Calculated properties

Mg$_{15}$Bi (P-6m2) by r2SCAN meta-GGA → volume 23.0 Å³/atom
Ti$_{3}$Zn$_{2}$Ga (Cmmm) by r2SCAN meta-GGA → volume 15.5 Å³/atom
VWC (P3m1) by r2SCAN meta-GGA → volume 11.6 Å³/atom
SrNi2Ge (R-3m) by r2SCAN meta-GGA → volume 19.0 Å³/atom
K$_{6}$SnF$_{12}$ (R-3) by r2SCAN meta-GGA → volume 19.1 Å³/atom
Ca$_{2}$CuZn$_{6}$ (P-3m1) by r2SCAN meta-GGA → volume 17.9 Å³/atom
Tl$_{4}$PbCl$_{6}$ (R-3c) by r2SCAN+rVV10 → volume 30.5 Å³/atom
HgZr$_{2}$I$_{4}$ (C2/m) by r2SCAN+rVV10 → volume 35.2 Å³/atom
PuFe2AsN (Cmcm) by r2SCAN meta-GGA → volume 14.4 Å³/atom
Cs3Pb2F9 (P-3m1) by r2SCAN meta-GGA → volume 22.4 Å³/atom
KSr$_{2}$F$_{6}$ (Immm) by r2SCAN meta-GGA → volume 17.3 Å³/atom
Ag5In2O6 (P-31m) by r2SCAN meta-GGA → volume 14.1 Å³/atom
In$_{2}$SnGeBr$_{6}$ (P4mm) by r2SCAN+rVV10 → volume 36.0 Å³/atom
VCoRuZn (F-43m) by r2SCAN meta-GGA → volume 12.4 Å³/atom
Pd$_{13}$P$_{2}$ (P-1) by r2SCAN meta-GGA → volume 15.2 Å³/atom
TiTa$_{2}$Fe$_{3}$ (P4/mmm) by r2SCAN meta-GGA → volume 14.0 Å³/atom